Within r²SCAN, hexagonal silica (P63/mmc) is found to have a heat of formation of -2.98 eV per atom. Experiment gives SiO2 (alpha, P3121) a formation enthalpy of -910.94 kJ/mol (298 K).

Within r²SCAN, cubic Mn6RuGe (Fm-3m) is found to have a heat of formation of -0.10 eV per atom.

Within r2SCAN+U, monoclinic Rb4ScCr2F12 (Cm) is found to have a heat of formation of -3.30 eV per atom.

Within PBE, Ba2Bi3F13 (P1) is found to have a heat of formation of -2.89 eV per atom.

Within r²SCAN, tetragonal chromium tetrafluoride (P41212) is found to have a heat of formation of -2.70 eV per atom. In experiments on CrF4 (phase not stated), the formation enthalpy is -298 kcal/mol, or -2.58 eV/atom (298 K).

Within r2SCAN+U, monoclinic lithium manganese phosphate (P21/c) is found to have a heat of formation of -2.50 eV per atom.

Within r2SCAN+U, FeThBr6 (C2/c) is found to have a heat of formation of -1.53 eV per atom.

rhombohedral Sr4MnO5 (R-3m) was studied in r²SCAN, where its heat of formation equals -2.69 eV per atom.

Within r2SCAN+rVV10, monoclinic Tl2Hg3Se3S (Cc) is found to have a heat of formation of -0.33 eV per atom.

rhombohedral CaZrN2 (R-3m) was studied in r²SCAN, where its heat of formation equals -1.77 eV per atom.

tetragonal sodium ferrate(V) (I-42m) was studied in r2SCAN+U, where its heat of formation equals -1.45 eV per atom.

Within r²SCAN, AgBiOS (P4/nmm) is found to have a heat of formation of -0.71 eV per atom.

Hf9Fe2Ni6 (P-31m) was studied in r²SCAN, where its heat of formation equals -0.26 eV per atom.

Within r2SCAN+rVV10, rhombohedral Ba2ThP2 (R-3m) is found to have a heat of formation of -1.30 eV per atom.

Within r²SCAN, hexagonal U3Ru2Si4 (P-62m) is found to have a heat of formation of -0.53 eV per atom.

LiLaSe2 (R-3m) was studied in r²SCAN, where its heat of formation equals -1.97 eV per atom.

Within r²SCAN, KMnCrTe2 (I-4m2) is found to have a heat of formation of -0.75 eV per atom.

Within r2SCAN+U, orthorhombic La2Mn2O5 (Ima2) is found to have a heat of formation of -2.91 eV per atom.

tetragonal Cs5Zr2I2F11 (I4/mmm) was studied in r²SCAN, where its heat of formation equals -3.31 eV per atom.

Within r2SCAN+rVV10, tetragonal Cs2PdI4 (I4/mmm) is found to have a heat of formation of -1.11 eV per atom.

tetragonal SrRuO4 (I41/a) was studied in r²SCAN, where its heat of formation equals -1.81 eV per atom.

L10 PdCd was studied in r²SCAN, where its heat of formation equals -0.46 eV per atom.

monoclinic CsSbTe3 (P21/c) was studied in r2SCAN+rVV10, where its heat of formation equals -0.51 eV per atom.

tetragonal MgCoB (P4/nmm) was studied in PBEsol, where its heat of formation equals -0.25 eV per atom.